First-principles data

formula & symmetry & case & functional & result \\
\hline
MoW₂NbSe₈ & #8 & - & r2SCAN+SOC & DOS near E_F (about ±0.4 eV) 0.256 states/eV per atom \\
Pd₆ScMg & #123 & - & MS1 & DOS near E_F (about ±0.4 eV) 0.838 states/eV per atom \\
VPd2NiGe2 & P-4m2 & - & r²SCAN & DOS near E_F (about ±0.4 eV) 0.638 states/eV per atom; spin polarization P close to the Fermi level -26.32 %; largest atomic spin magnetic moment 1.891 μB \\
TaTi₂Sb & #131 & neutral point defect V_{Sb}, 32-atom simulation cell & HSE06 & DOS near E_F (about ±0.4 eV) 1.030 states/eV per atom \\
SnLa₂CaN & #10 & point defect P_{N}, 1 of 6 replaced & HSE06 & DOS near E_F (about ±0.4 eV) 0.387 states/eV per atom \\
Hf₂Ti₃Cr₂N₇ & #160 & - & r²SCAN & DOS near E_F (about ±0.4 eV) 0.301 states/eV per atom; spin polarization P close to the Fermi level -22.49 %; largest atomic spin magnetic moment 2.531 μB \\
AlGaSc & #187 & - & OFR2 & DOS near E_F (about ±0.4 eV) 0.368 states/eV per atom \\
Sr3MgY3S8 & R-3m & N substituting for S (6-fold site), 1 in 16 & PBEsol & DOS near E_F (about ±0.4 eV) 0.138 states/eV per atom \\
Mn2CoPtNi8 & P2/m & - & HSE06 & DOS near E_F (about ±0.4 eV) 0.266 states/eV per atom; spin polarization P close to the Fermi level -15.94 %; largest atomic spin magnetic moment 3.847 μB \\
Al₃FeTi₃Si₂ & #157 & neutral point defect V_{Si}, 27-atom simulation cell & HSEsol & DOS near E_F (about ±0.4 eV) 0.494 states/eV per atom \\
Sc₉Mg₃O₂ & #164 & point defect Ni_{Mg} (site 1 of 2), 1 of 6 replaced & PBEsol & DOS near E_F (about ±0.4 eV) 1.039 states/eV per atom \\
FeTaTi₂ & #139 & - & MS-PBEl & DOS near E_F (about ±0.4 eV) 1.028 states/eV per atom; spin polarization P close to the Fermi level 2.74 %; largest atomic spin magnetic moment 1.061 μB \\
Al₂GaY₈ & #2 & neutral point defect Alᵢ, 33-atom simulation cell & PBEsol & DOS near E_F (about ±0.4 eV) 1.013 states/eV per atom \\
LaPt4Al3 & C2/m & - & mBEEF & DOS near E_F (about ±0.4 eV) 0.285 states/eV per atom \\
Au₆Pd & #123 & point defect Cd_{Au} (10-fold site), 1 of 24 replaced & PBEsol & DOS near E_F (about ±0.4 eV) 0.304 states/eV per atom \\
AlV₆N & #148 & - & PBEsol & DOS near E_F (about ±0.4 eV) 0.998 states/eV per atom \\